{"compound": "Mn3Pt", "space_group": "P63/mmc", "method": "DFT (LDA)", "lattice constant a [Å]": 5.115, "lattice constant c [Å]": 3.964, "density [g/cm³]": 13.31, "mean distance to the nearest neighbour [Å]": 2.380, "shortest distance between two atoms [Å]": 2.322}
{"compound": "NiAs-type CrTe", "system": "(11-20) surface, film thickness 6.1 Å", "method": "hybrid DFT (HSE06)", "computed band gap [eV]": 0.00, "lab value": "bulk CrTe (B8_1 (NiAs type), P63/mmc): band gap = 0 eV (metallic, no gap)"}
{"compound": "Hf2Se3S", "system": "two-dimensional crystal", "method": "hybrid DFT (HSE06)", "electron affinity [eV]": 4.85}
{"compound": "CdMnS2", "space_group": "#31", "method": "DFT (PBE)", "volume [Å³/atom]": 24.0}
{"compound": "Ni6PGa2", "space_group": "#189", "method": "PET-OMat-S (machine-learned potential)", "volume [Å³/atom]": 11.7}
{"compound": "Ni2Al5", "space_group": "#166", "method": "MACE-MPA-0 (machine-learned potential)", "shear modulus (Hill average) [GPa]": 36.97, "Young's modulus (Hill average) [GPa]": 98.52, "elastic constant C11 [GPa]": 125.4, "elastic constant C12 [GPa]": 75.97, "elastic constant C13 [GPa]": 70.42, "elastic constant C33 [GPa]": 219.1}
{"compound": "InSb", "system": "(110)-oriented film, approx. thickness 11 Å, Bi instead of the outermost Sb", "method": "DFT (r2SCAN)", "electron affinity [eV]": 3.60}
{"compound": "GaSb", "space_group": "#119", "system": "Sn atom occupying a Ga lattice site (SnGa), 12.5% Sn doping", "method": "PBE+D3", "density of states within about 0.4 eV of the Fermi level [states/eV per atom]": 0.429}
{"compound": "TaNiAl2", "space_group": "#119", "system": "(100) surface, film thickness 3.8 Å", "method": "DFT (PBE)", "surface energy [J/m2]": 1.76}
{"compound": "SnGe3O4", "system": "two-dimensional crystal", "method": "hybrid DFT (HSE06)", "remark": "doubtful", "electron affinity [eV]": 2.71}
{"compound": "MnBi", "space_group": "#194", "system": "(10-10) surface, film thickness 11.0 Å", "method": "DFT (r2SCAN)", "remark": "doubtful", "spin polarisation near the Fermi level [%]": -3.35}
{"compound": "MoTe2", "system": "Bi atom occupying a Mo lattice site (BiMo) in a sheet, 25% Bi doping", "method": "DFT (r2SCAN)", "density of states within about 0.4 eV of the Fermi level [states/eV per atom]": 0.385}
{"compound": "Hf2TiSe6", "space_group": "#148", "system": "two-dimensional crystal, 1L", "method": "PET-OMat-S (machine-learned potential)", "remark": "doubtful: it includes the strain energy of another functional's geometry", "energy of formation [eV/atom]": -1.26}
{"compound": "Cd2ZnTe3", "space_group": "#44", "system": "As atom occupying a Te lattice site (AsTe) (next to 2 Cd and 2 Zn), 16.7% As doping", "method": "PBE+D3(BJ)", "computed widest gap near the Fermi level [eV]": 0.813, "computed gap between filled and empty levels [eV]": 0.000}
{"compound": "Cd5STe4", "space_group": "#8", "system": "neutral S self-interstitial (S_i), supercell size: 30 atoms", "method": "DFT (PBE)", "computed widest gap near the Fermi level [eV]": 0.627, "computed gap between filled and empty levels [eV]": 0.627}
{"compound": "Be2Cd2Se3Te", "space_group": "#25", "method": "DFT (PBE)", "energy of formation [eV/atom]": -0.55}
{"compound": "MoReS2Te2", "space_group": "#44", "method": "DFT (PBE)", "lattice constant a [Å]": 7.068, "lattice constant b [Å]": 7.369, "lattice constant c [Å]": 10.33, "density [g/cm³]": 7.428, "mean distance to the nearest neighbour [Å]": 2.505, "shortest distance between two atoms [Å]": 2.348}
{"compound": "Sr2TiSnO6", "space_group": "#87", "system": "(100) surface, film thickness 8.3 Å", "method": "rigid-ion Morse (force field)", "remark": "doubtful", "surface energy [J/m2]": 1.65}
{"compound": "Al5P3As2", "space_group": "#160", "method": "DFT (r2SCAN)", "computed band gap [eV]": 1.64}
{"compound": "Fe6PtPd", "space_group": "#123", "method": "DFT (PBEsol)", "density of states within about 0.4 eV of the Fermi level [states/eV per atom]": 1.142, "spin polarisation near the Fermi level [%]": -39.71, "largest spin moment on one atom [μB]": 2.657}
{"compound": "PtNiGeSi", "space_group": "#31", "system": "(100) surface, film thickness 3.5 Å", "method": "DFT (PBEsol)", "mean distance to the nearest neighbour [Å]": 2.362, "distance between the film's outermost nuclei [Å]": 2.928, "shortest distance between two atoms [Å]": 2.322}
{"compound": "Ga2AlAs3", "space_group": "P3m1", "method": "hybrid DFT (HSE06)", "computed widest gap near the Fermi level [eV]": 1.388, "computed gap between filled and empty levels [eV]": 1.388}
{"compound": "antifluorite Rh2P", "method": "DFT (PBEsol)", "energy of formation [eV/atom]": -0.81}
{"compound": "Sc4S3Se3", "system": "two-dimensional crystal", "method": "hybrid DFT (HSE06)", "electron affinity [eV]": 4.65}
{"compound": "Ta3CN2", "space_group": "#40", "method": "DFT (PBEsol)", "computed band gap [eV]": 0.00}
{"compound": "In5P3As2", "space_group": "Cm", "system": "(010) surface, 8.6 Å film", "method": "DFT (r2SCAN)", "remark": "doubtful: it includes the strain energy of another functional's geometry", "surface energy [J/m2]": 0.63}
{"compound": "TaW2SnSe3S5", "space_group": "#156", "method": "PBE+D3(BJ)", "lattice constant a [Å]": 3.315, "lattice constant c [Å]": 24.95}
{"compound": "LiFeAs", "space_group": "#129", "system": "(100) surface, film thickness 5.7 Å", "method": "SevenNet-l3i5 (machine-learned potential)", "surface energy [J/m2]": 0.95}
{"compound": "CoNi2Si6", "space_group": "#139", "system": "(100) surface, film thickness 5.7 Å", "method": "DFT (PBEsol)", "remark": "doubtful: it includes the strain energy of another functional's geometry", "surface energy [J/m2]": 1.80}
{"compound": "RhCoAl2", "space_group": "#123", "system": "Zn atom occupying a Co lattice site (ZnCo), 25% Zn doping", "method": "DFT (PBEsol)", "density of states within about 0.4 eV of the Fermi level [states/eV per atom]": 0.463, "spin polarisation near the Fermi level [%]": 3.11, "net spin moment of the cell [μB]": 0.942, "largest spin moment on one atom [μB]": 0.356}
{"compound": "YSc3InN5", "space_group": "#107", "system": "(110) surface, film thickness 4.6 Å", "method": "DFT (r2SCAN)", "computed smallest direct gap [eV]": 1.220}
{"compound": "Pt3CoSi4", "space_group": "#8", "method": "DFT (r2SCAN)", "density of states within about 0.4 eV of the Fermi level [states/eV per atom]": 0.245}